Computed values

crystal & theory & log10 k$_{b}$ (s⁻¹ per site, unit coverages) at 300 °C \\
\hline
the reaction RhO(EtCp)* → Rh(EtCp)* + O* on Rh(100) & harmonic transition-state theory on RPBE//rev-vdW-DF2 & 2.3 \\